Task: estimate the TASK result for a single nitrogen vacancy near the interface of fully strained Al0.25Ga0.75N on (0001)-oriented GaN (at a depth of 1.6 Å in GaN, measured from interface 1 between its Ga face (0001) and Al0.25Ga0.75N) (remark: one site in one model; one charge is only metastable; the same calculation in HSE06 missed its lab check).
Answer: transition level above valence band of GaN (+3/+1) -0.05 eV and transition level above valence band of GaN (+2/+1) -0.13 eV